compound	system	functional	remark	segregation energy from the sixth atomic layer to the second atomic layer (a fourfold site) (negative if favourable) [eV]	segregation energy from the sixth atomic layer to the second atomic layer (a threefold site) (negative if favourable) [eV]	segregation energy from the sixth atomic layer to the fourth atomic layer (negative if favourable) [eV]
clean GaAs(001)(2×4)-β2	neutral In atom on Ga's site, 2.55 nm² cell	HSE06-D3(BJ)//r2SCAN+rVV10	r2SCAN+rVV10 missed its lab check	-0.11	-0.10	-0.15